Q: What does DFT (PBEsol) give for diffusion of the interstitial N along the (112)[1-10] symmetric tilt grain boundary in θ-CuAl2 (remark: not checked against measurements; some host atoms leave their sites in the lowest form)?
A: The segregation energy from the same defect in bulk CuAl2 (negative if bound) is -0.13 eV.